Calculated properties

We ran LDA on r²SCAN+rVV10 geometries on a metal-ferroelectric-metal stack of (111)-oriented Pca2_1 Hf0.5Zr0.5O2 and Rh(111) electrodes at zero bias (6 cation planes thick, ordered alloy, fcc Rh strained to fit the film, abrupt single-domain model, polarization counted from cubic fluorite, with 1/2 O added for each outermost cation at its top interface, polarized toward the top interface) (remark: not checked against measurements) and found that its out-of-plane electric field in the film (negative if it opposes the polarization) is 3.9 MV/cm. When a shorted capacitor of polar (Pca21) Hf0.5Zr0.5O2 (001) between Mo(110) electrodes (8 cation planes thick, ordered alloy, bcc Mo strained to fit the film, abrupt single-domain model, polarization counted from cubic fluorite, with Ta in place of the metal of the electrode's first plane at its top interface, polarized away from the top interface) is calculated with PBEsol on r²SCAN+rVV10 geometries (remark: not checked against measurements), the out-of-plane electric field in the film (negative if it opposes the polarization) is 1.0 MV/cm.